Q: What does r2SCAN+rVV10 give for phenylphosphonic acid adsorbed on amorphous HfO₂ film surface with an areal OH density of 6.7/nm² (supercell area of 1.19 nm²) (remark: one patch of a glass that a learned potential made)?
A: The closest approach of the molecule's O to any surface Hf atom is 2.17 Å, the closest approach of the molecule's H to any surface O atom is 1.48 Å, the maximum O-H bond strain in the molecule on adsorption is 8 % and the Bader charge of the adsorbate is -0.05 e.